{"compound": "H-terminated GaP(001)-(2×2)", "system": "neutral N atom on P's site, one H per dimer, 1.18 nm² cell", "method": "ωB97M-V//r²SCAN+rVV10", "remark": "r2SCAN+rVV10 missed its lab check", "segregation energy from the ninth atomic layer to the top atomic layer (a covered site) (negative if favourable) [eV]": -0.40, "segregation energy from the ninth atomic layer to the top atomic layer (a threefold site next to one anion) (negative if favourable) [eV]": -0.14, "segregation energy from the ninth atomic layer to the third atomic layer (negative if favourable) [eV]": -0.70, "segregation energy from the ninth atomic layer to the fifth atomic layer (negative if favourable) [eV]": -0.03, "segregation energy from the ninth atomic layer to the seventh atomic layer (negative if favourable) [eV]": -0.17}